According to DD-PBE0, one added water molecule (whole or as two hydroxyls) in amorphous Ga-Zn oxide (Ga:Zn = 1:5) (at a site beside a void where it rests at charge 0 as two hydroxyls, with O bonded to Ga at 1.90 Å, Zn at 2.01 Å, Zn at 2.10 Å, and O bonded to Zn at 1.95 Å, Zn at 2.06 Å, Fermi level at the conduction band minimum, against water vapour) (remark: a learned potential made the glass; not checked against measurements, and a related check on crystals missed; without dispersion; one site in one model) has a defect formation energy E^f[X^q] for q = 0 of -1.36 eV.